{"formula": "HgCdS2", "sg": "P3m1", "case": "+2.4% biaxial strain in the (10-10) plane", "xc": "DFT (PBEsol)", "remark": "without LO-TO splitting", "top optical phonon [cm⁻¹]": 281}
{"formula": "Ta2AsP", "sg": "Imm2", "case": "-1% biaxial strain in the (001) plane", "xc": "DFT (PBE)", "volume [Å³ per atom]": 16.6}
{"formula": "Al3ScO6", "sg": "Cm", "case": "on the lattice of ScGa3O6", "xc": "optB86b-vdW", "computed band gap [eV]": 3.89}
{"formula": "Mo4ZrHf", "sg": "F-43m", "case": "at 10 GPa", "xc": "DFT (PBE)", "density of states within about 0.2 eV of the Fermi level [states/eV per atom]": 0.529}
{"formula": "HfMn6Sn6", "sg": "P6/mmm", "case": "+1.5% uniaxial strain along [0001], other dimensions held", "xc": "DFT (PBEsol)", "computed band gap [eV]": 0.00}
{"formula": "SnGe3Si2N8", "sg": "Pm", "xc": "HSE06@PBE", "computed smallest direct gap [eV]": 3.611}
{"formula": "CoRhRuTa", "sg": "Pmmm", "case": "-3% uniaxial strain along [010]", "xc": "DFT (PBEsol)", "remark": "without LO-TO splitting", "top optical phonon [cm⁻¹]": 238}
{"formula": "scandium tantalate", "sg": "P-4m2", "xc": "r2SCAN meta-GGA", "remark": "doubtful", "mean electron mass [electron masses]": 0.72}